Relaxed structures from a DFT study of O at the Σ19 (116)[1-10] symmetric tilt grain boundary in bcc W

They can include metastable forms and reference structures, such as a clean host or a free molecule. Learned potentials proposed many of the starting structures, and made any amorphous part.

A periodic cell (OW100), relaxed in r2SCAN with the first 14 atoms held:
101
Lattice="4.4816 6.9066 0 -4.4816 6.9066 0 0 0 26.3751" pbc="T T T"
W -1.121 4.735 0.912
W -1.121 11.643 0.912
W -3.362 7.052 1.128
W 1.12 7.052 1.128
W -1.121 2.187 1.663
W -1.121 9.094 1.663
W -1.121 4.652 24.527
W -1.121 11.56 24.527
W 1.12 2.424 25.357
W 1.12 9.331 25.357
W 1.12 5.018 25.921
W -1.121 7.213 25.904
W 3.361 7.213 25.904
W 1.12 11.925 25.921
W 1.12 4.371 2.301
W 1.12 11.276 2.3
W -1.121 6.623 2.739
W 3.362 6.623 2.738
W 1.121 1.868 3.219
W 1.121 8.774 3.22
W -1.12 4.034 3.812
W -1.119 10.94 3.811
W -3.36 6.244 4.27
W 1.122 6.243 4.269
W -1.119 8.419 4.788
W 3.362 8.42 4.787
W 1.122 3.695 5.308
W 1.122 10.602 5.307
W -1.118 5.879 5.815
W 3.363 5.88 5.812
W -3.359 8.063 6.317
W 1.122 8.064 6.318
W -1.118 3.342 6.838
W -1.119 10.246 6.836
W -3.356 5.526 7.36
W 1.123 5.528 7.356
W -1.119 7.705 7.862
W 3.363 7.708 7.857
W 1.122 2.989 8.352
W 1.128 9.9 8.351
W -1.118 5.17 8.903
W -1.114 12.077 8.886
W -3.353 7.338 9.402
W 1.119 7.343 9.402
W -1.115 9.55 9.848
W -1.117 2.65 9.862
W 1.105 4.812 10.444
W 1.146 11.731 10.48
W 3.378 6.965 10.897
W -1.126 6.948 10.962
W 1.121 2.297 11.341
W 1.125 9.21 11.329
W -1.085 11.382 11.97
W -1.124 4.502 12.121
W 1.071 6.663 12.618
W -1.125 1.899 12.736
W -3.353 6.627 12.701
W -1.124 8.844 12.739
O 2.28 5.228 13.472
W 1.106 2.108 14.137
W 1.116 9.018 14.123
W -1.111 6.726 14.291
W 3.38 6.743 14.353
W 1.123 11.586 14.867
W 1.098 4.641 14.989
W -1.132 2.512 15.529
W -1.125 9.403 15.531
W -3.362 7.158 15.962
W 1.11 7.175 15.993
W -1.146 5.021 16.458
W -1.105 11.912 16.503
W 1.116 9.758 17.04
W 1.11 2.845 17.059
W -1.128 7.551 17.505
W 3.358 7.558 17.503
W -3.365 5.38 18.024
W 1.111 5.383 18.036
W -1.13 3.204 18.545
W -1.124 10.106 18.548
W -3.364 7.926 19.052
W 1.116 7.931 19.052
W -1.125 5.751 19.556
W 3.356 5.753 19.561
W 1.116 3.566 20.077
W 1.116 10.475 20.074
W -1.124 8.294 20.599
W 3.357 8.296 20.597
W -3.365 6.119 21.096
W 1.117 6.12 21.099
W -1.124 3.924 21.584
W -1.124 10.831 21.584
W 1.117 1.755 22.143
W 1.117 8.662 22.143
W -1.123 6.502 22.635
W 3.358 6.503 22.635
W 1.118 4.28 23.081
W 1.118 11.186 23.081
W -1.123 2.116 23.733
W -1.123 9.024 23.734
W -3.363 6.907 24.174
W 1.118 6.908 24.175

A periodic cell (OW100), relaxed in r2SCAN with the first 14 atoms held:
101
Lattice="4.4816 6.9066 0 -4.4816 6.9066 0 0 0 26.3751" pbc="T T T"
W -1.121 4.735 0.912
W -1.121 11.643 0.912
W -3.362 7.052 1.128
W 1.12 7.052 1.128
W -1.121 2.187 1.663
W -1.121 9.094 1.663
W -1.121 4.652 24.527
W -1.121 11.56 24.527
W 1.12 2.424 25.357
W 1.12 9.331 25.357
W 1.12 5.018 25.921
W -1.121 7.213 25.904
W 3.361 7.213 25.904
W 1.12 11.925 25.921
W 1.119 4.353 2.297
W 1.118 11.26 2.299
W -1.122 6.605 2.74
W 3.359 6.605 2.741
W 1.119 1.846 3.22
W 1.119 8.752 3.22
W -1.123 4.003 3.811
W -1.123 10.91 3.812
W -3.364 6.21 4.27
W 1.118 6.208 4.271
W -1.122 8.381 4.794
W 3.359 8.38 4.791
W 1.119 3.651 5.306
W 1.118 10.559 5.307
W -1.124 5.832 5.812
W 3.358 5.83 5.818
W -3.366 8.013 6.321
W 1.118 8.012 6.319
W -1.124 3.278 6.837
W -1.122 10.189 6.845
W -3.371 5.466 7.348
W 1.122 5.462 7.354
W -1.126 7.639 7.868
W 3.36 7.638 7.873
W 1.121 2.927 8.349
W 1.115 9.819 8.347
W -1.146 5.08 8.855
W -1.126 12.003 8.912
W 1.116 7.246 9.394
W -3.368 7.259 9.406
W -1.116 2.582 9.873
W -1.118 9.478 9.866
W 1.117 4.721 10.466
W 1.082 11.645 10.463
W -1.12 6.788 10.934
W 3.347 6.834 10.986
W 1.157 2.179 11.296
W 1.116 9.092 11.309
O -0.146 5.247 12.03
W -1.081 11.299 12.219
W -1.887 4.394 12.645
W -1.079 1.88 12.691
W -3.356 6.591 12.748
W -1.113 8.704 12.715
W 1.181 6.638 12.763
W 1.143 2.245 14.085
W 1.131 9.139 14.089
W 3.371 6.832 14.371
W -1.135 6.868 14.493
W 1.147 4.768 14.927
W 1.09 11.676 14.925
W -1.106 2.597 15.5
W -1.112 9.5 15.503
W -3.371 7.268 15.975
W 1.133 7.256 15.971
W -1.116 5.098 16.463
W -1.129 12.004 16.463
W 1.124 2.926 17.025
W 1.126 9.829 17.027
W -1.117 7.636 17.522
W 3.363 7.632 17.5
W -3.362 5.454 18.029
W 1.121 5.454 18.023
W -1.118 3.267 18.535
W -1.12 10.173 18.535
W -3.362 7.993 19.049
W 1.124 7.992 19.047
W -1.12 5.806 19.553
W 3.363 5.806 19.554
W 1.122 3.619 20.068
W 1.122 10.524 20.067
W -1.119 8.343 20.602
W 3.363 8.342 20.596
W -3.361 6.161 21.095
W 1.12 6.16 21.093
W -1.12 3.962 21.579
W -1.119 10.869 21.578
W 1.121 1.787 22.142
W 1.12 8.693 22.141
W -1.121 6.527 22.634
W 3.361 6.528 22.635
W 1.12 4.303 23.078
W 1.12 11.21 23.076
W -1.122 2.13 23.731
W -1.12 9.037 23.732
W -3.362 6.918 24.176
W 1.12 6.918 24.174

A periodic cell (OW100), relaxed in r2SCAN with the first 14 atoms held:
101
Lattice="4.4816 6.9066 0 -4.4816 6.9066 0 0 0 26.3751" pbc="T T T"
W -1.121 4.735 0.912
W -1.121 11.643 0.912
W -3.362 7.052 1.128
W 1.12 7.052 1.128
W -1.121 2.187 1.663
W -1.121 9.094 1.663
W -1.121 4.652 24.527
W -1.121 11.56 24.527
W 1.12 2.424 25.357
W 1.12 9.331 25.357
W 1.12 5.018 25.921
W -1.121 7.213 25.904
W 3.361 7.213 25.904
W 1.12 11.925 25.921
W 1.119 4.391 2.31
W 1.119 11.298 2.308
W -1.122 6.642 2.742
W 3.36 6.642 2.742
W 1.12 1.893 3.223
W 1.119 8.8 3.223
W -1.122 4.068 3.819
W -1.122 10.975 3.821
W -3.363 6.282 4.279
W 1.118 6.282 4.279
W -1.122 8.463 4.797
W 3.36 8.463 4.796
W 1.119 3.745 5.324
W 1.118 10.652 5.32
W -1.123 5.936 5.827
W 3.361 5.934 5.826
W -3.363 8.124 6.33
W 1.119 8.122 6.328
W -1.123 3.406 6.851
W -1.121 10.311 6.855
W -3.365 5.596 7.375
W 1.12 5.594 7.37
W -1.124 7.78 7.878
W 3.359 7.784 7.878
W 1.119 3.065 8.382
W 1.116 9.978 8.369
W -1.124 5.25 8.908
W 3.36 5.259 8.913
W -3.365 7.434 9.431
W 1.115 7.437 9.417
W -1.119 2.741 9.877
W -1.125 9.646 9.889
W 1.097 4.948 10.46
W 1.126 11.821 10.49
W -1.135 7.053 10.968
W 3.36 7.064 10.959
W 1.091 2.437 11.378
W 1.117 9.307 11.36
W -1.104 11.551 12.038
W -1.136 4.606 12.084
W -3.367 6.683 12.668
W 1.116 6.696 12.651
W -1.153 2.041 12.771
W -1.074 8.871 12.784
O 1.993 3.476 13.096
W 1.092 1.97 14.17
W 1.111 8.927 14.163
W -1.127 6.678 14.254
W 3.359 6.697 14.254
W 1.108 11.506 14.826
W 1.119 4.606 14.855
W -1.124 2.406 15.55
W -1.105 9.258 15.603
W -3.369 7.037 15.968
W 1.127 7.059 15.959
W -1.115 4.932 16.415
W -1.124 11.83 16.408
W 1.122 2.77 17.028
W 1.122 9.688 17.041
W -1.116 7.466 17.498
W 3.359 7.472 17.495
W -3.362 5.308 18.008
W 1.122 5.308 18.001
W -1.12 3.143 18.534
W -1.122 10.05 18.544
W -3.361 7.866 19.041
W 1.123 7.868 19.041
W -1.12 5.689 19.543
W 3.362 5.691 19.54
W 1.121 3.515 20.061
W 1.121 10.422 20.066
W -1.12 8.247 20.585
W 3.363 8.248 20.586
W -3.361 6.075 21.088
W 1.122 6.074 21.086
W -1.119 3.886 21.579
W -1.12 10.793 21.58
W -3.361 8.631 22.134
W 1.121 8.63 22.134
W -1.12 6.475 22.625
W 3.361 6.476 22.624
W 1.121 4.255 23.078
W 1.12 11.161 23.08
W -1.121 2.101 23.729
W -1.121 9.008 23.727
W -3.362 6.895 24.167
W 1.12 6.895 24.168

A periodic cell (OW100), relaxed in r2SCAN with the first 14 atoms held:
101
Lattice="4.4816 6.9066 0 -4.4816 6.9066 0 0 0 26.3751" pbc="T T T"
W -1.121 4.735 0.912
W -1.121 11.643 0.912
W -3.362 7.052 1.128
W 1.12 7.052 1.128
W -1.121 2.187 1.663
W -1.121 9.094 1.663
W -1.121 4.652 24.527
W -1.121 11.56 24.527
W 1.12 2.424 25.357
W 1.12 9.331 25.357
W 1.12 5.018 25.921
W -1.121 7.213 25.904
W 3.361 7.213 25.904
W 1.12 11.925 25.921
W 1.12 4.358 2.304
W 1.119 11.262 2.302
W -1.121 6.608 2.748
W 3.36 6.608 2.745
W 1.12 1.85 3.226
W 1.119 8.756 3.225
W -1.122 4.008 3.818
W -1.122 10.916 3.82
W -3.36 6.217 4.275
W 1.117 6.215 4.277
W -1.121 8.389 4.8
W 3.359 8.388 4.801
W 1.119 3.661 5.317
W 1.12 10.569 5.314
W -1.119 5.84 5.834
W 3.36 5.839 5.824
W -3.362 8.023 6.325
W 1.12 8.024 6.33
W -1.119 3.297 6.854
W -1.122 10.195 6.854
W -3.359 5.47 7.358
W 1.119 5.477 7.369
W -1.119 7.65 7.882
W 3.359 7.653 7.879
W 1.119 2.94 8.363
W 1.118 9.85 8.353
W -1.118 5.106 8.943
W -1.103 12.046 8.892
W -3.366 7.259 9.406
W 1.128 7.258 9.425
W -1.131 2.572 9.866
W -1.095 9.532 9.867
W 1.122 4.754 10.505
W 1.125 11.668 10.512
W 3.351 6.798 11.04
W -1.119 6.857 10.983
W 1.026 2.104 11.298
W 1.158 9.13 11.301
O -1.969 10.443 11.588
W -1.121 4.464 12.189
W -1.129 8.806 12.649
W -1.133 1.888 12.73
W -3.365 6.615 12.672
W 1.106 6.636 12.689
W -1.072 11.391 13.324
W 1.118 2.193 14.106
W 1.098 9.113 14.072
W -1.121 6.801 14.324
W 3.353 6.871 14.427
W 1.117 4.748 14.85
W 1.134 11.661 14.859
W -1.125 2.592 15.51
W -1.124 9.464 15.502
W -3.351 7.241 15.953
W 1.103 7.244 15.952
W -1.12 11.991 16.447
W -1.117 5.086 16.452
W 1.12 2.913 17.018
W 1.119 9.818 17.012
W -1.122 7.617 17.492
W 3.358 7.622 17.499
W -3.361 5.436 17.996
W 1.116 5.438 17.995
W -1.123 3.256 18.532
W -1.123 10.164 18.523
W -3.363 7.978 19.034
W 1.117 7.978 19.035
W -1.123 5.797 19.546
W 3.359 5.796 19.545
W 1.119 3.608 20.057
W 1.118 10.514 20.056
W -1.122 8.333 20.59
W 3.359 8.335 20.59
W -3.365 6.152 21.082
W 1.12 6.152 21.081
W -1.122 3.956 21.574
W -1.122 10.861 21.573
W 1.118 1.781 22.133
W 1.119 8.687 22.134
W -1.122 6.522 22.63
W 3.359 6.523 22.627
W 1.121 4.299 23.07
W 1.118 11.206 23.07
W -1.122 2.127 23.728
W -1.122 9.035 23.729
W -3.362 6.914 24.169
W 1.118 6.914 24.169

A periodic cell (OW100), relaxed in r2SCAN with the first 14 atoms held:
101
Lattice="4.4816 6.9066 0 -4.4816 6.9066 0 0 0 26.3751" pbc="T T T"
W -1.121 4.735 0.912
W -1.121 11.643 0.912
W -3.362 7.052 1.128
W 1.12 7.052 1.128
W -1.121 2.187 1.663
W -1.121 9.094 1.663
W -1.121 4.652 24.527
W -1.121 11.56 24.527
W 1.12 2.424 25.357
W 1.12 9.331 25.357
W 1.12 5.018 25.921
W -1.121 7.213 25.904
W 3.361 7.213 25.904
W 1.12 11.925 25.921
W 1.12 4.364 2.299
W 1.119 11.273 2.301
W -1.12 6.615 2.74
W 3.361 6.616 2.742
W 1.121 1.86 3.219
W 1.121 8.767 3.218
W -1.121 4.023 3.812
W -1.12 10.93 3.814
W -3.362 6.232 4.268
W 1.122 6.231 4.268
W -1.119 8.406 4.789
W 3.363 8.406 4.791
W 1.121 3.681 5.306
W 1.122 10.587 5.307
W -1.12 5.861 5.819
W 3.364 5.86 5.82
W -3.36 8.048 6.317
W 1.124 8.047 6.315
W -1.118 3.318 6.843
W -1.119 10.225 6.846
W -3.36 5.505 7.345
W 1.122 5.506 7.348
W -1.118 7.684 7.852
W 3.366 7.68 7.873
W 1.126 9.868 8.345
W 1.125 2.968 8.352
W -1.115 5.142 8.905
W -1.126 12.042 8.916
W -3.361 7.311 9.398
W 1.127 7.3 9.392
W -1.104 2.641 9.878
W -1.114 9.512 9.87
W 1.15 4.794 10.443
W 1.099 11.695 10.449
W -1.133 6.908 10.888
W 3.373 6.899 10.958
W 1.143 2.279 11.314
W 1.129 9.148 11.295
W -1.075 11.338 12.186
W -3.351 6.604 12.65
W 1.178 6.649 12.605
W -1.082 1.878 12.701
W -1.888 4.399 12.718
W -1.12 8.729 12.721
O -0.138 5.234 13.349
W 1.144 2.144 14.111
W 1.117 9.086 14.078
W 3.338 6.754 14.337
W -1.118 6.767 14.425
W 1.098 4.686 14.926
W 1.078 11.628 14.912
W -1.124 2.532 15.503
W -1.117 9.47 15.511
W -3.379 7.211 15.966
W 1.119 7.205 15.971
W -1.148 5.035 16.507
W -1.134 11.964 16.467
W 1.116 2.879 17.033
W 1.11 9.779 17.028
W -1.129 7.591 17.503
W 3.352 7.586 17.501
W -3.375 5.413 18.028
W 1.115 5.41 18.02
W -1.129 3.226 18.54
W -1.127 10.137 18.539
W -3.371 7.955 19.045
W 1.114 7.955 19.046
W -1.128 5.776 19.559
W 3.353 5.775 19.558
W 1.115 3.586 20.07
W 1.114 10.494 20.068
W -1.125 8.315 20.596
W 3.355 8.314 20.598
W -3.366 6.137 21.093
W 1.114 6.135 21.091
W -1.125 3.939 21.581
W -1.125 10.847 21.581
W 1.117 1.768 22.141
W 1.115 8.675 22.14
W -1.125 6.513 22.635
W 3.357 6.514 22.636
W 1.117 4.289 23.078
W 1.118 11.195 23.077
W -1.123 2.122 23.733
W -1.123 9.029 23.732
W -3.364 6.91 24.173
W 1.118 6.911 24.173

A periodic cell (OW99), relaxed in r2SCAN with the first 14 atoms held:
100
Lattice="4.4816 6.9066 0 -4.4816 6.9066 0 0 0 26.3751" pbc="T T T"
W -1.121 4.735 0.912
W -1.121 11.643 0.912
W -3.362 7.052 1.128
W 1.12 7.052 1.128
W -1.121 2.187 1.663
W -1.121 9.094 1.663
W -1.121 4.652 24.527
W -1.121 11.56 24.527
W 1.12 2.424 25.357
W 1.12 9.331 25.357
W 1.12 5.018 25.921
W -1.121 7.213 25.904
W 3.361 7.213 25.904
W 1.12 11.925 25.921
W 1.122 4.374 2.321
W 1.122 11.28 2.321
W -1.118 6.623 2.761
W 3.365 6.624 2.761
W 1.126 1.87 3.246
W 1.124 8.776 3.247
W -1.115 4.036 3.841
W -1.115 10.944 3.843
W -3.355 6.247 4.305
W 1.127 6.246 4.304
W -1.113 8.423 4.827
W 3.369 8.423 4.827
W 1.13 3.699 5.353
W 1.129 10.605 5.353
W -1.111 5.882 5.863
W 3.371 5.881 5.864
W -3.351 8.067 6.372
W 1.132 8.067 6.37
W -1.108 3.343 6.898
W -1.107 10.251 6.899
W -3.349 5.526 7.421
W 1.135 5.529 7.42
W -1.106 7.71 7.925
W 3.376 7.715 7.928
W 1.139 2.995 8.431
W 1.135 9.903 8.423
W -1.104 5.169 8.964
W -1.102 12.085 8.978
W 1.14 7.345 9.471
W -3.349 7.351 9.486
W -1.093 2.655 9.957
W -1.101 9.56 9.951
W 1.137 4.822 10.563
W 1.14 11.726 10.565
W -1.098 6.93 11.005
W 3.375 6.965 11.036
W 1.127 2.268 11.43
W 1.152 9.204 11.407
W -1.097 4.491 12.189
W -1.104 11.429 12.152
W -3.349 6.646 12.703
W 1.139 6.642 12.687
W -1.144 8.771 12.814
W -0.992 1.93 12.898
O -2.205 10.233 13.68
W 1.122 8.995 14.118
W -1.12 6.687 14.287
W 3.357 6.697 14.295
W 1.134 4.583 14.741
W 1.104 11.598 14.811
W -1.14 2.53 15.469
W -1.17 9.427 15.467
W -3.377 7.219 15.812
W 1.102 7.137 15.922
W -1.146 5.022 16.392
W -1.132 11.938 16.41
W 1.086 2.846 16.935
W 1.091 9.768 16.981
W -1.15 7.565 17.42
W 3.353 7.563 17.434
W -3.375 5.409 17.939
W 1.1 5.387 17.961
W -1.143 3.214 18.489
W -1.136 10.119 18.481
W -3.378 7.943 18.99
W 1.103 7.938 18.991
W -1.139 5.763 19.5
W 3.348 5.763 19.501
W 1.105 3.575 20.014
W 1.104 10.482 20.024
W -1.134 8.304 20.547
W 3.347 8.304 20.549
W -3.374 6.126 21.046
W 1.108 6.125 21.051
W -1.133 3.934 21.547
W -1.131 10.839 21.546
W 1.11 1.763 22.104
W 1.11 8.669 22.106
W -1.13 6.506 22.605
W 3.353 6.506 22.605
W 1.113 4.287 23.054
W 1.113 11.195 23.055
W -1.128 2.121 23.707
W -1.127 9.028 23.707
W -3.367 6.907 24.151
W 1.115 6.907 24.155

A periodic cell (OW100), relaxed in r2SCAN with the first 14 atoms held:
101
Lattice="4.4816 6.9066 0 -4.4816 6.9066 0 0 0 26.3751" pbc="T T T"
W -1.121 4.735 0.912
W -1.121 11.643 0.912
W -3.362 7.052 1.128
W 1.12 7.052 1.128
W -1.121 2.187 1.663
W -1.121 9.094 1.663
W -1.121 4.652 24.527
W -1.121 11.56 24.527
W 1.12 2.424 25.357
W 1.12 9.331 25.357
W 1.12 5.018 25.921
W -1.121 7.213 25.904
W 3.361 7.213 25.904
W 1.12 11.925 25.921
W 1.119 4.367 2.306
W 1.118 11.274 2.306
W -1.123 6.618 2.744
W 3.359 6.618 2.744
W 1.118 1.861 3.227
W 1.118 8.768 3.227
W -1.123 4.026 3.817
W -1.123 10.932 3.818
W -3.364 6.234 4.277
W 1.118 6.234 4.279
W -1.123 8.409 4.797
W 3.358 8.409 4.797
W 1.117 3.685 5.318
W 1.117 10.59 5.319
W -1.123 5.867 5.826
W 3.357 5.866 5.825
W -3.364 8.049 6.332
W 1.116 8.049 6.33
W -1.125 3.327 6.849
W -1.124 10.233 6.853
W -3.364 5.506 7.374
W 1.116 5.507 7.378
W -1.123 7.687 7.876
W 3.355 7.688 7.873
W 1.117 2.975 8.361
W 1.117 9.882 8.368
W -1.121 5.149 8.921
W -1.124 12.056 8.916
W -3.365 7.31 9.418
W 1.113 7.316 9.421
W -1.126 2.631 9.866
W -1.126 9.532 9.879
W 1.115 4.793 10.521
W 1.119 11.705 10.506
W -1.122 6.911 10.973
W 3.351 6.927 10.951
W 1.104 2.228 11.297
W 1.113 9.177 11.34
W -1.114 4.493 12.14
W -1.101 11.422 12.053
W -1.123 1.905 12.725
W -3.356 6.61 12.715
W 1.111 6.638 12.699
W -1.113 8.812 12.745
O -1.984 10.407 13.796
W 1.051 2.035 14.11
W 1.152 9.054 14.116
W -1.117 6.742 14.306
W 3.359 6.746 14.312
W 1.123 4.714 14.872
W 1.127 11.608 14.861
W -1.123 2.526 15.523
W -1.092 9.458 15.52
W -3.35 7.177 15.964
W 1.119 7.186 15.953
W -1.119 5.037 16.436
W -1.102 11.976 16.469
W 1.122 2.873 17.018
W 1.118 9.784 17.03
W -1.115 7.575 17.487
W 3.361 7.582 17.496
W -3.358 5.398 18.016
W 1.121 5.404 18.005
W -1.118 3.227 18.533
W -1.121 10.126 18.525
W -3.36 7.948 19.039
W 1.122 7.951 19.037
W -1.118 5.769 19.542
W 3.361 5.767 19.547
W 1.12 3.583 20.059
W 1.121 10.49 20.062
W -1.12 8.311 20.587
W 3.361 8.309 20.588
W -3.36 6.133 21.087
W 1.12 6.131 21.085
W -1.12 3.936 21.576
W -1.12 10.843 21.573
W 1.121 1.765 22.134
W 1.12 8.671 22.135
W -1.12 6.51 22.628
W 3.362 6.511 22.628
W 1.12 4.287 23.073
W 1.119 11.194 23.075
W -1.121 2.121 23.727
W -1.121 9.028 23.729
W -3.362 6.91 24.17
W 1.12 6.91 24.171

A slab (OW100), relaxed in r2SCAN with the first 14 atoms held:
101
Lattice="4.4816 6.9066 0 -4.4816 6.9066 0 0 0 38.1" pbc="T T F"
W -1.12 4.645 16.934
W -1.12 11.553 16.934
W 1.121 2.416 17.765
W 1.121 9.322 17.765
W 1.121 5.009 18.332
W -1.12 7.203 18.313
W 3.362 7.202 18.313
W 1.121 11.916 18.332
W -1.12 4.734 19.692
W -1.12 11.641 19.692
W -3.361 7.05 19.906
W 1.121 7.05 19.906
W -1.12 2.185 20.44
W -1.12 9.092 20.44
O 1.123 3.776 5.579
W 1.122 2.039 6.386
W 1.122 8.893 6.514
W -1.204 7.118 6.89
W 3.447 7.118 6.89
W 1.122 4.61 7.342
W 1.122 11.457 7.43
W -1.119 2.485 7.867
W -1.119 9.392 7.867
W 1.122 7.184 8.331
W -3.36 7.167 8.355
W -1.109 5.045 8.813
W -1.129 11.952 8.813
W 1.122 2.86 9.368
W 1.122 9.778 9.403
W -1.114 7.589 9.904
W 3.357 7.589 9.904
W -3.36 5.412 10.433
W 1.122 5.407 10.427
W -1.117 3.234 10.914
W -1.121 10.141 10.914
W 1.122 7.94 11.431
W -3.36 7.954 11.436
W -1.122 5.766 11.941
W 3.365 5.766 11.941
W 1.122 3.584 12.444
W 1.122 10.482 12.456
W -1.121 8.31 12.993
W 3.364 8.31 12.993
W -3.36 6.128 13.488
W 1.122 6.131 13.49
W -1.118 3.933 13.971
W -1.121 10.839 13.971
W 1.121 1.763 14.535
W 1.121 8.67 14.534
W -1.119 6.504 15.028
W 3.362 6.504 15.028
W 1.121 4.28 15.474
W 1.121 11.188 15.478
W -1.12 2.115 16.129
W -1.119 9.022 16.129
W -3.36 6.905 16.575
W 1.121 6.903 16.577
W 1.121 4.363 21.09
W 1.121 11.269 21.09
W -1.12 6.616 21.527
W 3.362 6.617 21.527
W 1.121 1.858 22.009
W 1.121 8.765 22.009
W -1.12 4.019 22.605
W -1.12 10.926 22.605
W -3.361 6.23 23.066
W 1.121 6.23 23.066
W -1.12 8.409 23.585
W 3.361 8.409 23.585
W 1.121 3.68 24.114
W 1.121 10.587 24.114
W -1.12 5.866 24.608
W 3.361 5.866 24.608
W -3.361 8.05 25.111
W 1.121 8.05 25.111
W -1.12 3.32 25.651
W -1.12 10.227 25.651
W -3.361 5.505 26.157
W 1.121 5.505 26.157
W -1.12 7.682 26.673
W 3.361 7.683 26.673
W 1.12 2.97 27.184
W 1.12 9.877 27.184
W -1.12 5.147 27.667
W -1.12 12.053 27.667
W -3.361 7.334 28.193
W 1.12 7.334 28.193
W -1.12 2.614 28.715
W -1.12 9.52 28.715
W 1.12 4.789 29.279
W 1.12 11.695 29.279
W -1.121 6.934 29.767
W 3.361 6.934 29.767
W 1.12 2.258 30.261
W 1.12 9.164 30.261
W -1.12 4.314 30.688
W -1.121 11.221 30.688
W -3.361 6.856 31.194
W 1.12 6.856 31.194
W -1.121 1.734 31.604
W -1.121 8.641 31.604

A slab (OW100), relaxed in r2SCAN with the first 14 atoms held:
101
Lattice="4.4816 6.9066 0 -4.4816 6.9066 0 0 0 38.1" pbc="T T F"
W -1.12 4.645 16.934
W -1.12 11.553 16.934
W 1.121 2.416 17.765
W 1.121 9.322 17.765
W 1.121 5.009 18.332
W -1.12 7.203 18.313
W 3.362 7.202 18.313
W 1.121 11.916 18.332
W -1.12 4.734 19.692
W -1.12 11.641 19.692
W -3.361 7.05 19.906
W 1.121 7.05 19.906
W -1.12 2.185 20.44
W -1.12 9.092 20.44
W 1.121 2.001 6.496
W 1.121 8.907 6.496
W -1.12 7.115 6.908
W 3.362 7.115 6.908
W 1.121 4.577 7.411
W 1.121 11.484 7.411
W -1.12 2.52 7.838
W -1.12 9.426 7.838
W -3.36 7.199 8.334
W 1.121 7.199 8.333
W -1.12 5.054 8.821
W -1.12 11.96 8.821
W 1.121 2.88 9.387
W 1.121 9.787 9.387
W -1.12 7.6 9.909
W 3.362 7.6 9.909
W -3.36 5.413 10.433
W 1.121 5.413 10.433
W -1.119 3.236 10.912
W -1.12 10.143 10.912
W -3.36 7.95 11.429
W 1.121 7.95 11.429
W -1.12 5.772 11.943
W 3.362 5.772 11.943
W 1.121 3.584 12.45
W 1.121 10.491 12.45
W -1.12 8.315 12.995
W 3.362 8.315 12.994
W -3.36 6.133 13.489
W 1.121 6.133 13.489
W -1.12 3.935 13.97
W -1.12 10.842 13.97
W 1.121 1.765 14.534
W 1.121 8.672 14.534
W -1.12 6.505 15.027
W 3.362 6.505 15.027
W 1.121 4.282 15.475
W 1.121 11.189 15.475
W -1.12 2.116 16.131
W -1.12 9.023 16.131
W -3.361 6.905 16.575
W 1.121 6.905 16.575
W 1.121 4.361 21.091
W 1.121 11.268 21.091
W -1.12 6.615 21.528
W 3.362 6.616 21.528
W 1.121 1.856 22.011
W 1.121 8.763 22.01
W -1.12 4.017 22.605
W -1.119 10.924 22.604
W -3.361 6.229 23.066
W 1.122 6.228 23.066
W -1.12 8.406 23.583
W 3.362 8.406 23.584
W 1.12 3.677 24.114
W 1.121 10.586 24.115
W -1.121 5.864 24.609
W 3.361 5.864 24.609
W -3.361 8.045 25.116
W 1.121 8.049 25.111
W -1.119 3.318 25.656
W -1.121 10.222 25.651
W -3.359 5.5 26.16
W 1.12 5.501 26.157
W -1.12 7.678 26.668
W 3.365 7.68 26.674
W 1.12 2.967 27.183
W 1.12 9.873 27.186
W -1.123 5.141 27.671
W -1.122 12.052 27.663
W -3.352 7.323 28.21
W 1.116 7.336 28.184
W -1.129 2.611 28.732
W -1.114 9.522 28.705
W 1.113 4.785 29.267
W 1.118 11.706 29.298
W -1.095 6.93 29.76
W 3.358 6.935 29.75
W 1.13 2.24 30.221
W 1.111 9.177 30.275
W -1.14 4.297 30.694
W -1.148 11.219 30.664
W 1.146 6.85 31.168
W -3.383 6.85 31.352
W -1.12 8.634 31.583
W -1.069 1.679 31.689
O 0.061 0.574 32.836
